DFT results

Formula & Theory & Remark & Result \\
\hline
ML TiS3 on an Ir(111) electrode & r2SCAN+rVV10 & the sheet didn't stay whole & unrelaxed work of adhesion 2.633 J m⁻²; interlayer spacing at the contact 2.195 Å; work function Φ of the contact 5.619 eV; vacuum-level shift ΔE_vac upon sheet adsorption -0.670 eV \\
W3Ga on amorphous Al2O3 & DFT-r2SCAN & a learned potential made the glass; this method failed a lab check: effective work function on HfO₂ & metal gate effective work function 3.982 eV \\